First-principles data

Q: What does HSE03 give for ordered Ga0.4Al0.6As (space group Cm)?
A: The calculated band gap is 1.92 eV.

Q: What does r2SCAN give for a Sn-on-Bi substitution (Sn_Bi) in bismuth thallium fluoride BiTlF6 (space group R-3) (sublattice concentration 1/4)?
A: The substitution energy is -0.15 eV.

Task: estimate the HSE06 result for the (10-10) surface of hafnium copper arsenide Hf6CuAs2 (space group P-62m) (film 6.3 angstroms in thickness).
Answer: calculated band gap 0.00 eV

Q: What does SCAN+rVV10 give for a neutral Se vacancy (V_Se) (next to 2 Al and 1 P) in AlPSe3 (space group C2/m) (supercell of 30 atoms) (remark: doubtful: the moment doesn't fit the electron count, so bands are partly filled on this k-mesh)?
A: The calculated widest gap near the Fermi level is 0.493 eV and the calculated gap between filled and empty levels is 0.000 eV.

Task: estimate the PBEsol result for the (010) surface of lanthanum silver silicide La2AgSi2 (space group C2/m) (film 6.6 angstroms in thickness).
Answer: work function 3.37 eV

Task: estimate the PBEsol result for a (100) film of HfWO4 (about 10 Å thick ({110} on the underlying tetragonal axes), with Se for the outermost O).
Answer: density of states within about 0.2 eV of the Fermi level 0.489 states/eV per atom

Task: estimate the r2SCAN result for the (110) surface of intermetallic TiMnAl2 (space group P4/mmm) (film 3.9 angstroms in thickness).
Answer: surface energy 1.66 J/m²

Q: What does PBEsol+DMFT give for a Na-on-Fe substitution (Na_Fe) in Heusler FeCo2Ga (sublattice concentration 1/8)?
A: The largest lasting moment of a d shell in the paramagnet is 2.575 μB and the largest instantaneous moment of a d shell is 2.786 μB.